First-principles data

RPBE//r2SCAN+rVV10 run on bare bixbyite In2O3(111) surface, ligand transfer O* + SiF4 → O-SiF3* + F*, which hands F to a top In atom (originally bonded to 5 O), 1.78 nm² cell (remark: not checked against measurements; a higher saddle may lie on the way; the ligand ends on another atom; the saddle covers only a later part of the step) finished: intrinsic activation energy (relative to the adsorbed reactant) = 0.29 eV, TS energy relative to separated reactants = 0.28 eV
r2SCAN+rVV10 run on otherwise hydrogen-terminated 4H-SiC(11-20) surface, reaction CH3Cl(g) → CH3* + Cl* (dissociative adsorption; CH3 goes to the C atom and Cl to the Si atom) at two bonded surface atoms (bare Si and bare C), 1.07 nm² cell (remark: this method missed its lab check on barriers) finished: Ea (from the adsorbed state) = 0.72 eV, ETS relative to the separated reactants = 0.01 eV, Ea,rev = 3.62 eV
rev-vdW-DF2//r2SCAN+rVV10 run on hydroxylated α-cristobalite SiO2(101) with 4.9 single silanols per nm², reaction O-SiMe3* + Ta(NMe2)5 → O-Ta(NMe2)4* + SiMe3(NMe2) (inhibitor's displacement; following O-H* + SiMe3(NMe2) → O-SiMe3* + HNMe2; the grafted Si is bonded to one O of the surface), 1.63 nm² cell (remark: not checked against measurements; a lower path may exist; the saddle covers only part of the step) finished: activation barrier from the adsorbed state = 2.70 eV, transition state energy with respect to the isolated reactants = 1.82 eV, reverse activation energy from the adsorbed products = 2.45 eV, max(Ej − Ei) over all states i and later states j of the reaction path, including the desorbed state = 2.70 eV
HSE06-D3(BJ)//r2SCAN+rVV10 run on clean GaN(10-10), reaction N2H4(g) → N2H3* + H* (dissociative adsorption; N2H3 goes to the Ga atom and H to the N atom) at two top atoms that face each other across a trough (bare Ga and bare N), 1.32 nm² cell (remark: r2SCAN+rVV10 missed its lab check on barriers) finished: activation barrier from the adsorbed state = 0.16 eV, transition state energy with respect to the isolated reactants = -1.94 eV, Ea,rev = 0.65 eV
HSE06-D3(BJ)//r2SCAN+rVV10 with a ωB97M-V cluster correction run on β-Si3N4(0001) with 6.0 NH2 and 6.0 NH per nm², reaction N-H* + Si(OMe)4 → N-Si(OMe)3* + MeOH (first ligand exchange), 1.50 nm² cell (remark: r2SCAN+rVV10 missed its lab check on barriers; a higher saddle may lie on the way) finished: Ea (from the adsorbed state) = 1.21 eV, ETS relative to the separated reactants = 0.51 eV, reverse activation energy relative to the adsorbed products = 0.85 eV, overall barrier Eb (biggest climb from any state to a downstream state, up to and including desorption) = 1.21 eV
rev-vdW-DF2//r2SCAN+rVV10 run on AlN(10-10), with one F on each top Al and one H on each top N, etch step *AlF + *N + HF(g) + H2O(g) → *AlF-F + *N-H + H2O(g), where F is shared with Al (HF splitting its H-F bond over AlF and N, with H2O as the proton's relay), 0.93 nm² cell (remark: not checked against measurements) finished: energy barrier from the adsorbed reactants to the transition state = 2.30 eV, barrier height relative to the separated reactants = 1.19 eV, reverse activation energy relative to the adsorbed products = 0.26 eV
RPBE//r2SCAN+rVV10 run on hydroxylated (0001) slab of hexagonal La2O3 bearing 10.0 OH per square nanometer of surface, reaction O-H* + La(iPrCp)3 → O-La(iPrCp)2* + iPrCpH (first ligand exchange), 1.20 nm² cell (remark: r2SCAN+rVV10 missed its lab check on barriers; a higher saddle may lie on the way; crowded by its periodic images) finished: activation barrier from the adsorbed state = 0.61 eV, transition state energy with respect to the isolated reactants = 1.62 eV, reverse activation energy from the adsorbed products = 0.42 eV
HSE06-D3(BJ)//r2SCAN+rVV10 run on LiF(100), ligand transfer F* + Ga(NMe2)3 → NMe2* + GaF(NMe2)2, which hands NMe2 to a top Li atom (originally bonded to 5 F), 1.18 nm² cell (remark: r2SCAN+rVV10 missed its lab check on barriers; a lower path may exist; no saddle was found; the product has a lower form) finished: intrinsic activation energy (relative to the adsorbed reactant) = 4.38 eV